| compound | space group | system | theory | result |
|---|---|---|---|---|
| AgSnSe2 | R-3m | - | WC | DOS within ~0.4 eV of E$_{F}$ 0.287 states/eV per atom |
| LuScAlN$_{3}$ | No. 44 | (010) slab, d$_{slab}$ = 9.0 Å | GGA-PBE | computed E$_{g}$ (direct) 0.617 eV |